Computed values

[r2SCAN meta-GGA] beta-gallium(III) oxide, N interstitial, ground-state configuration in each charge state (remark: not checked against measurements): defect relaxation volume for q = 0 = 10.6 Å³
[r2SCAN meta-GGA] Ir (iridium) [Fm-3m, #225], N interstitial: relaxation volume V_rel calculated with a supercell of 216 lattice sites = 11.1 Å³, shortest defect–Ir distance = 1.90 angstrom, Bader net charge of the nitrogen atom forming the defect = -0.93 e
[HSE06 hybrid DFT] corundum (aluminum oxide), H interstitial neighboring C replacing O, ground-state configuration in each charge state (remark: not checked against measurements): relaxation volume at charge +1, Fermi level at the top of the valence band = 7.3 Å³, relaxation volume at charge +1, Fermi level at the bottom of the conduction band = 15.5 Å³, dΔE_f/dε for (001) in-plane biaxial strain (positive in tension), q = +1, εF = 0 at the VBM = -125 meV/%, dE_f/dε for uniaxial stress ∥ [100] (ε > 0 in tension, q = +1, EF = E_VBM, min. over orientations) = -67 meV/%, max ∂E_form/∂ε for [100] uniaxial stress, tension positive, maximum taken over orientations, charge state q = +1, εF = VBM = -24 meV/%
[r2SCAN meta-GGA] HfSiO4 (hafnium silicate) [I41/amd, #141], Y replacing Hf, ground-state configuration in each charge state (remark: not checked against measurements): relaxation volume at charge -1, Fermi level at the top of the valence band = 9.2 Å³, relaxation volume at charge -1, Fermi level at the bottom of the conduction band = 5.2 Å³, dΔE_f/dε for (001) in-plane biaxial strain (positive in tension), q = -1, εF = 0 at the VBM = -181 meV/%, strain derivative of the defect formation energy under uniaxial tension along [100], charge state -1, Fermi level at the VBM = -86 meV/%
[r2SCAN meta-GGA] 4H-silicon carbide [P63mc, #186], H interstitial neighboring Cl replacing C, ground-state configuration in each charge state (remark: not checked against measurements): relaxation volume at charge +2, Fermi level at the top of the valence band = 13.5 Å³, relaxation volume at charge +2, Fermi level at the bottom of the conduction band = 14.2 Å³, dΔE_f/dε for (001) in-plane biaxial strain (positive in tension), q = +2, εF = 0 at the VBM = -421 meV/%, dE_f/dε for uniaxial stress ∥ [100] (ε > 0 in tension, q = +2, EF = E_VBM, min. over orientations) = -172 meV/%, max ∂E_form/∂ε for [100] uniaxial stress, tension positive, maximum taken over orientations, charge state q = +2, εF = VBM = -161 meV/%
[r2SCAN meta-GGA] bixbyite indium(III) oxide, F interstitial, ground-state configuration in each charge state (remark: not checked against measurements): defect relaxation volume for q = 0 = 7.8 Å³
[HSE06 hybrid DFT] GaN (gallium nitride), interstitial N neighboring B replacing Ga, ground-state configuration in each charge state (remark: not checked against measurements): relaxation volume at charge +1, Fermi level at the top of the valence band = -0.2 Å³, relaxation volume at charge +1, Fermi level at the bottom of the conduction band = 5.9 Å³, dΔE_f/dε for (001) in-plane biaxial strain (positive in tension), q = +1, εF = 0 at the VBM = -84 meV/%, dE_f/dε for uniaxial stress ∥ [100] (ε > 0 in tension, q = +1, EF = E_VBM, min. over orientations) = -74 meV/%, max ∂E_form/∂ε for [100] uniaxial stress, tension positive, maximum taken over orientations, charge state q = +1, εF = VBM = 62 meV/%
[DD-r2SCAN] CuAu-I ordered GaInAs2, Sn replacing In, chemically ordered alloy, most stable configuration at every charge state (remark: not checked against measurements): relaxation volume at charge +1, Fermi level at the top of the valence band = 2.6 Å³, relaxation volume at charge +1, Fermi level at the bottom of the conduction band = 18.6 Å³, dΔE_f/dε for (001) in-plane biaxial strain (positive in tension), q = +1, εF = 0 at the VBM = -54 meV/%, uniaxial-stress strain coefficient of the formation energy along [100], indexed in the tetragonal cell, tensile strain positive, q = +1, Fermi energy at the valence-band edge = -27 meV/%
[HSE06 hybrid DFT] monoclinic hafnia, vacancy on the Hf sublattice neighboring Zr replacing Hf, in the lowest-lying minimum on its diffusion path (remark: a rival form or path lies close; not checked against measurements): relaxation volume at charge -4, Fermi level at the top of the valence band = 9.9 Å³, relaxation volume at charge -4, Fermi level at the bottom of the conduction band = 9.6 Å³
[DD-r2SCAN] Si (silicon), Zn substitutional neighboring an As substitutional, ground-state configuration in each charge state: relaxation volume at charge -1, Fermi level at the top of the valence band = 3.3 Å³, relaxation volume at charge -1, Fermi level at the bottom of the conduction band = 6.0 Å³, dΔE_f/dε for (001) in-plane biaxial strain (positive in tension), q = -1, εF = 0 at the VBM = -26 meV/%, dE_f/dε for uniaxial stress ∥ [110] (ε > 0 in tension, q = -1, EF = E_VBM, min. over orientations) = -13 meV/%, max ∂E_form/∂ε for [110] uniaxial stress, tension positive, maximum taken over orientations, charge state q = -1, εF = VBM = -11 meV/%
[DD-r2SCAN] AlN (aluminum nitride), O interstitial, ground-state configuration in each charge state (remark: not checked against measurements): defect relaxation volume for q = 0 = 9.2 Å³, strain derivative of the formation energy in charge state 0 under tensile biaxial strain in the (001) plane = -103 meV/%, strain derivative of the defect formation energy for uniaxial stress along [100] (tensile strain positive), charge state 0, minimum over defect orientations = -54 meV/%, strain derivative of the defect formation energy for uniaxial stress along [100] (tensile strain positive), charge state 0, maximum over defect orientations = -3 meV/%
[DD-r2SCAN] beta-silicon nitride [P63/m, #176], P replacing N, ground-state configuration in each charge state (remark: not checked against measurements): relaxation volume at charge +2, Fermi level at the top of the valence band = 12.5 Å³, relaxation volume at charge +2, Fermi level at the bottom of the conduction band = 17.0 Å³, dΔE_f/dε for (001) in-plane biaxial strain (positive in tension), q = +2, εF = 0 at the VBM = -618 meV/%, strain derivative of the defect formation energy under uniaxial tension along [100], charge state +2, Fermi level at the VBM = -178 meV/%
[HSE06 hybrid DFT] anatase titanium dioxide [I41/amd, #141], Fe replacing Ti, ground-state configuration in each charge state (remark: not checked against measurements): defect relaxation volume for q = 0 = -1.2 Å³
[r2SCAN meta-GGA] MgO (magnesium oxide), Ag replacing Mg, ground-state configuration in each charge state (remark: not checked against measurements): relaxation volume at charge -1, Fermi level at the top of the valence band = 11.9 Å³, relaxation volume at charge -1, Fermi level at the bottom of the conduction band = 2.1 Å³, dΔE_f/dε for (001) in-plane biaxial strain (positive in tension), q = -1, εF = 0 at the VBM = -172 meV/%, strain derivative of the defect formation energy under uniaxial tension along [110], charge state -1, Fermi level at the VBM = -82 meV/%
[DFT (PBEsol)] Ru (ruthenium), Ga substitutional (remark: this method missed its lab check): relaxation volume ΔV_rel = 0.9 Å³, rate of change of formation energy with (001) in-plane biaxial tensile strain = 4 meV/%, dE_f/dε (uniaxial stress ∥ [100], tensile ε > 0) = 1 meV/%
[r2SCAN meta-GGA] Rh [Fm-3m], Sc on Rh's site: relaxation volume V_rel calculated with a supercell of 216 lattice sites = 4.3 Å³, shortest defect–Rh distance = 2.71 angstrom, Bader net charge of the scandium atom forming the defect = 1.57 e
[r2SCAN meta-GGA] RhSi (rhodium silicide) [Pnma, #62], C interstitial (remark: another form has nearly the same energy): relaxation volume V_rel calculated with a supercell of 192 lattice sites = 9.9 Å³, shortest defect–Si distance = 1.85 angstrom, Bader net charge of the carbon atom forming the defect = -2.09 e
[r2SCAN meta-GGA] InGaZnO4 (IGZO) [P2/m, #10], Sn replacing Ga, ordered cations, ground-state configuration in each charge state (remark: not checked against measurements): relaxation volume at charge +1, Fermi level at the top of the valence band = 9.8 Å³, relaxation volume at charge +1, Fermi level at the bottom of the conduction band = 13.0 Å³, dΔE_f/dε for (001) in-plane biaxial strain (positive in tension), q = +1, εF = 0 at the VBM = 3 meV/%, strain derivative of the defect formation energy under uniaxial tension along [100], charge state +1, Fermi level at the VBM = -7 meV/%
[r2SCAN meta-GGA] Al3Y [P63/mmc], interstitial O: relaxation volume V_rel calculated with a supercell of 288 lattice sites = 2.9 Å³, shortest defect–Al distance = 1.83 angstrom
[HSE06 hybrid DFT] Ge (germanium), F interstitial neighboring an As substitutional, ground-state configuration in each charge state: defect relaxation volume for q = 0 = 8.8 Å³, strain derivative of the formation energy in charge state 0 under tensile biaxial strain in the (001) plane = -52 meV/%, strain derivative of the defect formation energy for uniaxial stress along [110] (tensile strain positive), charge state 0, minimum over defect orientations = -29 meV/%, strain derivative of the defect formation energy for uniaxial stress along [110] (tensile strain positive), charge state 0, maximum over defect orientations = -22 meV/%
[r2SCAN (VASP)] Au (gold) [Fm-3m, #225], Au-site Si at the (111) ISF: relaxation volume far from the fault = -1.9 Å³
[r2SCAN meta-GGA] Mo3Si [Pm-3n], off-center F on Mo's site: relaxation volume V_rel calculated with a supercell of 216 lattice sites = -0.7 Å³, shortest defect–Mo distance = 2.11 angstrom, off-center displacement of the F defect atom = 0.92 angstrom, Bader net charge of the fluorine atom forming the defect = -0.78 e
[r2SCAN meta-GGA] Ni2Si (dinickel silicide) [Pnma, #62], C replacing Si: relaxation volume V_rel calculated with a supercell of 192 lattice sites = -3.0 Å³, shortest defect–Ni distance = 1.93 angstrom, off-center displacement of the C defect atom = 0.36 angstrom, Bader net charge of the carbon atom forming the defect = -0.81 e
[r2SCAN meta-GGA] m-zirconium dioxide, H interstitial neighboring Si replacing Zr, ground-state configuration in each charge state (remark: not checked against measurements): relaxation volume at charge -1, Fermi level at the top of the valence band = 10.6 Å³, relaxation volume at charge -1, Fermi level at the bottom of the conduction band = 10.5 Å³, dΔE_f/dε for (001) in-plane biaxial strain (positive in tension), q = -1, εF = 0 at the VBM = -89 meV/%, strain derivative of the defect formation energy under uniaxial tension along [100], charge state -1, Fermi level at the VBM = -107 meV/%